Simulation summary

With r2SCAN, we obtain for the (101) facet of SrPtGe₃ (I4mm) (top layer Ge, then Ge and Pt) a work function of 4.62 eV.

With HSE06, we obtain for the (110) facet of ordered Hf₀.₅Zr₀.₅O₂ (Cmmm) (top layer O, then Hf, from the bulk band edges) an ionization potential of 8.70 eV.

Calculations on a vacancy on the oxygen sublattice (V_O) in lanthanum dititanate (La₂Ti₂O₇) (P2₁) (site 2a: 0.4 0.76 0.06) with DD-RSH-CAM (remark: further charges may be stable) yield a transition level above valence band (+2/+1) of 4.30 eV, a transition level below conduction band (+2/+1) of 1.44 eV, a transition level above valence band (+1/0) of 5.02 eV and a transition level below conduction band (+1/0) of 0.72 eV.

Calculations on a chromium-on-zirconium substitution (Cr_Zr) in Cs₂Ac₂ZrSe₆ (C2/m) (in the growth regime where the defect forms most readily) with r2SCAN+rVV10 with HSE06 band edges yield a formation energy with Fermi level in mid gap of 1.11 eV.

Calculations on the (110) facet of rutile tin dioxide (top layer O, then Sn₂O₂, from the bulk band edges) with r2SCAN yield an electron affinity of 6.49 eV. When SnO2 (P42/mnm) is measured, the electron affinity is 4.8 eV.

Calculations on Ca at infinite dilution in antiperovskite Ti₃InN with r2SCAN (remark: it replaces Ti) yield a heat of solution at saturation of 1.76 eV and a change of volume of 9.9 Å³ per solute atom.

With r2SCAN, we obtain for a neutral Rh vacancy in thiospinel CoRh2S4 (Fd-3m) (Rh-rich) a unrelaxed formation energy of 3.70 eV.

With r2SCAN with HSE06 band edges, we obtain for As on Si's site in CdSiP2 (I-42d) a zero phonon line (hole capture at charge 0) of 1.46 eV, a relaxation energy (hole capture at charge 0) of 0.20 eV, a mean phonon energy (hole capture at charge 0) of 39 meV, a lower bound on the Huang Rhys factor (hole capture at charge 0) of 5.2, a classical barrier to nonradiative capture (hole capture at charge 0) of 1.92 eV and an emission peak if radiative (hole capture at charge 0) of 1.25 eV.